Computed values

formula	symmetry	functional	total magnetic moment per atom [Bohr magnetons per atom]
orthorhombic Y$_2$HfS$_5$	Pnma, no. 62	r2SCAN+rVV10	0.00
tetragonal CaCuSn$_3$	I4mm, no. 107	r2SCAN+rVV10	0.00
Mg2GeO4	Imma	r2SCAN+rVV10	0.00
Sr2La2O5	Cmce	r2SCAN+rVV10	0.00
rhombohedral MgTiN$_2$	R-3m, no. 166	r2SCANh	0.00
rhombohedral WMo$_7$	R-3m, no. 166	DFT (r2SCAN)	0.00
monoclinic Hf$_3$Ni$_4$As$_4$	Pm, no. 6	r2SCAN+rVV10	0.00
tetragonal Cr$_2$VO$_6$	P4$_2$/mnm, no. 136	DFT (r2SCAN)	0.56